Formula & Symmetry & System & Functional & Result \\
\hline
V₃As₂O₉ & P4bm & - & r²SCAN+U & shear modulus of elasticity 32 GPa; elastic modulus 77 GPa \\
Tl₇HgRu₈O₂₈ & R3̄m & - & DFT (r2SCAN) & formation energy from the elements -1.0 eV per atom \\
LiNi₅Sn₃(011) slab & Cmcm & nonmagnetic calculation & DFT (r2SCAN) & workfunction 4.1 eV \\
RuW₁₈S₃₅ & P3m1 & - & vdW-DF3-opt2 & formation energy from the elements -0.8 eV per atom \\
CaCu2Sn & Fm-3m & - & DFT (r2SCAN) & atomic volume 18 Å3/atom \\
Hf₂Si₂AsTe & Pmna & - & DFT (r2SCAN) & shear modulus of elasticity 72 GPa; elastic modulus 176 GPa \\
ordered Ge₀.₁₂₅Si₀.₈₇₅C & P6₃mc & - & HSE06+D3 & atomic volume 10 Å3/atom \\
Na2Mn2Si2O7 & P21/c & - & r²SCAN+U & formation energy from the elements -2.6 eV per atom \\
NaNO₃ & R3̄ & - & hybrid DFT (HSE06) & theoretical min. direct gap 4.54 eV \\
LiZr₂Nb₂Ge₂O & P4/nmm & - & DFT-PBEsol & shear modulus of elasticity 38 GPa; elastic modulus 103 GPa \\
Ir₁₆Si₃₁ & I4̄3m & - & DFT (r2SCAN) & formation energy from the elements -0.5 eV per atom \\
ZnTiN2 & P3m1 & - & DFT (r2SCAN) & D_calc 5.54 g/cm3; formation energy with respect to competing phases 44 meV/atom; cohesive energy per atom 4.95 eV per atom \\